## PdCu₂Zn₅ (I4/mmm, No. 139)
DFT (r2SCAN) results
mean net atomic charge of Pd from Bader analysis: -0.65 e
mean net atomic charge of Cu from Bader analysis: -0.18 e
mean net atomic charge of Zn from Bader analysis: 0.20 e